Simulation summary

## Fe2S4TlV in Cm
r2SCAN+rVV10 results
largest atomic magnetic moment: 2.85 μB
magnetization: 0.00 T
ferromagnetic stabilization energy relative to the lowest competing magnetic order: -57 meV per magnetic atom